{"compound": "Si(111), with one H on each top Si atom, after 5.2 exchanges per nm² of H for Br", "system": "one impact of a neutral 25 eV Ar atom, incident along the normal, aimed at a point 0.1 Å from the highest Si atom, on a line that passes 0.11 Å from H 1.5 Å above the top and 0.10 Å from Si at the top, slab at 0 K", "method": "r²SCAN molecular dynamics", "remark": "not checked against measurements; one trajectory, not a mean", "Ar kinetic energy after reflection [eV]": 2.19, "E_f/Ei of the scattered Ar [%]": 8.7, "final polar angle of the scattered Ar atom relative to the surface normal [°]": 18, "angle between the incoming and outgoing velocity vectors of the reflected argon [°]": 162}